{"formula": "dangling bond of a carbon antisite (top-layer silicon site, bonded to three carbon atoms) near the polar-face 4H-SiC–SiO2 interface of model 4", "case": "0.9 Å into the 4H-SiC from interface 1, the Si face, (0001), of 4H-SiC against SiO2, total charge 0, reaction: C• + H2 → C-H + H", "xc": "r2SCAN+rVV10", "remark": "one path at one site in one model; the same calculation in HSE06 missed its lab check", "E_a,fwd [eV]": 0.55, "backward barrier [eV]": 0.11, "reaction energy ΔE_r (E_FS − E_IS) [eV]": 0.44}